DFT results

ZrSe3 (Cmcm)
functional: rev-vdW-DF2
ΔH_f: -1.09 eV per atom

Ag5Ni3 (P2/m)
functional: r2SCAN meta-GGA
ΔH_f: 0.22 eV per atom

NaAg2TlSe2 (P-3m1)
functional: GAM
ΔH_f: -0.33 eV per atom

YNi4Ga2Al (R-3m)
functional: DFT (PBEsol)
ΔH_f: -0.53 eV per atom

NaCu3Se2 (R-3m)
functional: DFT (PBEsol)
ΔH_f: -0.30 eV per atom

NbAs6O12 (R-3)
functional: r2SCAN meta-GGA
ΔH_f: -1.54 eV per atom

GaAl4B3As8 (Cm)
functional: DFT-LDA
remark: doubtful: it includes the strain energy of another functional's geometry
ΔH_f: -0.08 eV per atom

CoNi12Li3 (P4/mmm)
functional: DFT (PBEsol)
ΔH_f: 0.04 eV per atom